At the PBEsol level, monoclinic Al1 Cs1 S2 (C2/c, No. 15) (+0.8% uniaxial strain along [010]) shows a volume of 30.2 Å^3/atom.

At the PBEsol level, cubic Al1 Cu1 Ni1 Zr1 (F-43m, No. 216) (+1.5% biaxial strain in the (001) plane, other dimensions held) shows a frequency of the lowest Γ-point optical mode (negative values denote imaginary frequencies) of 110.0 1/cm.

At the HSE06 level, tetragonal Al5 Rh1 Ti1 (P4/mmm, No. 123) (remark: doubtful: the k-mesh, or the interpolation on it, may be too coarse) shows a density of states within about 0.2 eV of the Fermi energy of 0.283 states/eV per atom.

At the WC level, trigonal C1 Si3 (P3m1, No. 156) (at 3 GPa) shows a density of states within about 0.4 eV of the Fermi energy of 0.203 states/eV per atom.

At the BEEF-vdW level, tetragonal As4 Pb2 Si1 Sn1 (I-4, No. 82) shows a volume of 29.1 Å^3/atom.

At the r2SCAN level, hexagonal Lu1 Ni1 Zn4 (P-6m2, No. 187) shows an intrinsic resistivity at 300 K of 24.1 μΩ·cm.

At the TASK level, cubic ordered Mg0.75Zn0.25Se (P-43m, No. 215) shows a calculated bandgap of 4.06 eV.

According to rVV10, PtSSe (C2/m) (-1.2% biaxial strain in the (100) plane) has a frequency of the lowest Γ-point optical mode (negative values denote imaginary frequencies) of 94.49 1/cm.